Simulation summary

* Ti<sub>2</sub>GaN (#194): BLYP electronic DOS in a window of about ±0.2 eV centered on the Fermi energy 0.418 states/eV per atom
* Hf3Sn (Pm-3m), on the lattice of Ti3Sn: rSCAN electronic DOS in a window of about ±0.2 eV centered on the Fermi energy 0.833 states/eV per atom, mean Fermi velocity ⟨v<sub>F</sub>⟩ 3.947 10⁵ m/s
* Ta5Cr (P4/mmm): rev-vdW-DF2 electronic DOS in a window of about ±0.2 eV centered on the Fermi energy 1.285 states/eV per atom
* IrNiCu (#156): PBEsol electronic DOS in a window of about ±0.2 eV centered on the Fermi energy 1.206 states/eV per atom, mean Fermi velocity ⟨v<sub>F</sub>⟩ 2.751 10⁵ m/s, spin polarisation near the Fermi level -13.65 %, VRH shear modulus G 113.0 GPa, isotropic Young's modulus in the Voigt–Reuss–Hill (VRH) scheme 294.2 GPa, stiffness matrix element C11 458.9 GPa